Crystal	Symmetry	System	Method	Result
Cd2TiSnO6	R3	-0.8% biaxial strain in the (0001) plane	r²SCAN	volume 12 A^3/atom
hcp Ru	P63/mmc	-	GFN1-xTB (tight binding)	lowest ω_opt(Γ) (< 0 if imaginary) 158.8 cm-1
Cr1 O6 Sr2 W1	Fm-3m	-	GGA-PBEsol	volume 12 A^3/atom
C2 Hf1 N3 Nb4	R3m	-	GGA-PBEsol	formation energy per atom -1.1 eV atom⁻¹